First-principles data

compound, system, functional, remark, result
reaction N2H4* → 2 NH2* on Ru(10-15) precovered with 1.2 dmpd per nm², "1.69 nm² cell, dmpd: 2,4-dimethylpentadienyl", harmonic transition-state theory on optB88-vdW//rev-vdW-DF2, the same calculation in rev-vdW-DF2 missed its lab check on clean surfaces' barriers; any barrier to entering the layer is left out, "log10 of the reaction probability per collision from the gas (300 °C, if the layer doesn't block it) 0.0"
reaction HF* → F* + H* on Si-terminated IrSi(011) (axes b < a < c) precovered with 10.2 F per nm², A = 1.57 nm², r2SCAN+rVV10//rev-vdW-DF2, the same calculation in rev-vdW-DF2 missed its lab check on clean surfaces' barriers; the surface itself rearranges; the layer rearranges into a lower form than its reference; an adsorbed state may be short-lived; the layer has a lower arrangement that the search missed; counts from the reactant's rearranged layer; the search may have missed a lower arrangement of the layer; may include a further rebuilding of the surface, activation barrier from the adsorbed reactant 0.76 eV
amorphous InGaZnO_x (In/Ga/Zn molar ratio 1/2/1), "O atom (bonded to 1 In, 1 Ga and 1 Zn; 2.70 Å from the defect) at interstitial H (charge -1; as a hydroxyl; nearest metals Ga at 2.4 Å, Ga at 2.5 Å, In at 3.1 Å, Ga at 3.3 Å and Ga at 3.3 Å)", r2SCAN, "such values missed their lab check; a learned potential made the glass; metals trap two of the electrons, and in HSE06 such forms are almost never as stable as charge +1; includes a lasting rearrangement of the glass", quadrupole coupling C_Q of ¹⁷O 4.41 MHz; field-gradient asymmetry η 0.88
gas-phase dissociative electron attachment e⁻ + TiH(NHMe)3 → TiH(NHMe)2 + NHMe⁻, -, CCSD(T)//ωB97X-D3(BJ), not checked against measurements, thermochemical threshold energy at 0 K 3.46 eV
amorphous Si:H at 10 at.% H concentration (cell composition H12Si108), "reaction Si-Si + H2S → Si-SH + H-Si of one molecule with one Si-Si bond, representative site, Si–Si bond 2.29 Å, attacked Si bound to 1 H and 3 Si, leaving Si bound to 4 Si at 103°, 113° and 123° to the bond", r2SCAN+rVV10, a learned potential made the glass; some cells of the glass have a lower form; the attacked bond doesn't fully break, zero-point correction to the transition-state energy (relative to the free gas and the empty glass) -0.07 eV
In diffusion along the coincidence interface of Cu(111) with Ru(0001), "13:12 surface unit cells, twist angle 16.1°, in-plane strain in Ru of -2.7% and -2.7%", RPBE, the same calculation in r2SCAN missed its lab check; an idealized interface, "activation energy including any defect formation (along [-101]) 1.33 eV; activation energy including any defect formation (along [1-21]) 1.33 eV; activation energy in the easiest direction minus the bulk's -0.13 eV; activation energy in the easiest direction minus the bulk's, plus the segregation energy -0.50 eV"
"(010)-oriented β-Ga2O3 with a hydroxylated surface (terminal OH: 5.8 × 10¹⁴ cm⁻², bridging OH: 5.8 × 10¹⁴ cm⁻²)", "Ga atom (in C2H6GaO; bonded to O and C, and to 2 O of the surface) of the adsorbed product of the step O-GaMe2* + N2O → O-GaMe(OMe)* + N2 (earlier: GaMe3 binds at O-H and loses Me as CH4), surface coverage 0.73 nm⁻²", PBEsol ΔSCF on r2SCAN+rVV10 geometries, "its lab check passed, but had no case like this; its calibration, in a metal, may not carry over; the product may have lower forms", "core-level Ga 2p3/2 binding energy (from the vacuum level of the adsorbate-free surface, calibrated to one measured line) 1122.83 eV"
gaseous [CuI]2, name: copper monoiodide dimer, binary-encounter-Bethe (BEB) theory on Hartree-Fock orbitals with an ωB97M-V threshold, not checked against measurements, total electron-impact ionization cross section at 10 eV 0.197 Å²; total electron-impact ionization cross section at 12 eV 1.54 Å²